First-principles data

r2SCAN+rVV10 predicts that Ca1 Cs1 Fe1 Te3 (Cmcm, #63) has a maximum local magnetic moment of 3.51 μB, a μ_0M of 0.00 T and a lowest energy among non-FM spin configurations, referenced to FM of -183 meV per magnetic atom.
r2SCAN+rVV10 predicts that Cl1 O1 Sc1 (Pmmn, #59) has a rigidity modulus of 27.2 GPa and a modulus of elasticity in tension of 66.5 GPa.
DD-r2SCANH with spin-orbit coupling gives BaReO3N (P41) a DD-r2SCANH minimum direct gap minus fundamental gap of 0.00 eV.
DFT-PBE gives CsMnAs (P4/nmm) a mean atomic volume of 37.7 Å3/atom.